Computed values

Calculations on Hf1 N2 O1 Si1 (Cc) with DFT-PBE (remark: doubtful) yield a hole mass (harmonic mean over directions) of 1.839 m_e.
Calculations on a neutral O interstitial in B2 TiRu (Pm-3m) (32-atom cell) with DFT-PBE yield a largest shift of a host atom of 0.399 Å.
With DFT-PBE, we obtain for Ge1 O4 Si1 (C2221) an energy of formation of -2.17 eV/atom.
With DFT (r2SCAN), we obtain for substitutional Au on the Ni site in Mn1 Ni1 O6 Ti2 (R3) (1 of 4 replaced) a lattice constant a of 5.124 Å, a lattice constant c of 13.86 Å, a mean distance from the doped site to its 6 nearest neighbours of 2.491 Å and a change in volume per atom of 1.611 %.
With RPBE, we obtain for Sc3Ta3AlGaN2 (Amm2) a density of states within about 0.4 eV of the Fermi level of 0.518 states/eV per atom.
Calculations on substitutional In on the Sn site (site 2 of 2) in Ge1 O8 Si1 Sn2 (Pmmm) (1 of 8 replaced) with DFT-PBE yield a lattice constant a of 3.037 Å, a lattice constant b of 6.437 Å, a lattice constant c of 6.611 Å, a mean distance from the doped site to its 6 nearest neighbours of 2.137 Å and a change in volume per atom of 0.762 %.
Calculations on Pb6 S7 Sn1 (R-3m) with DFT-PBE yield a lattice constant a of 4.230 Å and a lattice constant c of 72.53 Å.
Calculations on Cl5 Cs1 Sn2 (I4/mcm) with DFT (r2SCAN) yield an energy of formation of -1.48 eV/atom.